Calculated properties

Q: What does r²SCAN shifted to the HSE06 gap give for NaAcTi2O6 in No. 44?
A: The refractive index for 589 nm light polarised parallel to the a-axis is 2.32, the refractive index n_b at 589 nm is 2.33 and the index of refraction for c-polarized light (589 nm) is 2.31.

Task: estimate the HSE06 result for NaYP2O7 in No. 4.
Answer: calculated energy band gap 7.3 eV

Q: What does r²SCAN+rVV10 give for C16H12Br2N4Zn in No. 2?
A: The Zn 3d orbital occupancy per atom is 10, the centre of gravity of the occupied Zn 3d states with respect to the top of the valence band is -4.74 eV, the C 2p orbital occupancy per atom is 2.8, the centre of gravity of the occupied C 2p states with respect to the top of the valence band is -4.78 eV, the N 2p orbital occupancy per atom is 3.4 and the centre of gravity of the occupied N 2p states with respect to the top of the valence band is -4.18 eV.

Q: What does r²SCAN+U+rVV10 give for Ni2CoBr6 in No. 12?
A: The calculated direct gap E_g^dir is 2.59 eV.

Q: What does r2SCAN give for Sc3FeGe3 in No. 12?
A: The max. atomic-sphere spin moment m_s is 2.27 μB.

Task: estimate the r2SCAN result for Pd2Si in Pnma.
Answer: D(E_F) 0.19 per eV per atom

Q: What does r2SCAN give for Ca2AgAl7 in No. 115?
A: The electric field gradient V_zz at Ca is 0.94 ×10²¹ V/m², the Ca quadrupolar asymmetry parameter η_Q is 0.45, the abs(C_Q) for Ca is 0.932 MHz, the position of the highest-frequency peak in the calcium NQR spectrum is 0.196 MHz, the electric field gradient V_zz at Ag is -3.54 ×10²¹ V/m² and the Ag quadrupolar asymmetry parameter η_Q is 0.00.

Task: estimate the r²SCAN+rVV10 shifted to the HSE06 gap result for RbK2CaI5 in No. 71.
Answer: refractive index for 589 nm light polarised parallel to the a-axis 1.81, refractive index n_b at 589 nm 1.80 and index of refraction for c-polarized light (589 nm) 1.80

Task: estimate the r²SCAN shifted to the HSE06 gap result for YbReSi2O7 in C2.
Answer: RI (long-wavelength limit) 2.54, high-frequency relative permittivity 6.45, RI at 589 nm 1.69, Δn (long-wavelength limit) 1.425, Δn(589 nm) 0.770 and direct absorption onset at α = 1 μm⁻¹ 0.87 eV

Task: estimate the r2SCAN result for CaV2O6 in C2/m.
Answer: electron effective mass m_n* (density of states) 16 m0, 300 K effective density of conduction-band states N_C 1.6e+21 per cm³, energy separation to the next conduction band 0.00 eV, m_h 5.5 m0, hole density-of-states effective mass 6.6 m0 and VB effective density of states at room temperature 4.3e+20 per cm³

Task: estimate the r²SCAN+rVV10 result for W3MoTe4Se4 in No. 187.
Answer: calculated direct gap E_g^dir 0.40 eV and calculated band gap including spin-orbit coupling 0.17 eV

Q: What does r²SCAN+rVV10 give for Ba2BiZnS5 in No. 36?
A: The electric field gradient V_zz at Bi is -19.8 ×10²¹ V/m², the Bi quadrupolar asymmetry parameter η_Q is 0.11, the abs(C_Q) for Bi is 203 MHz, the position of the highest-frequency peak in the bismuth NQR spectrum is 33.7 MHz, the electric field gradient V_zz at Zn is 4.26 ×10²¹ V/m² and the Zn quadrupolar asymmetry parameter η_Q is 0.28.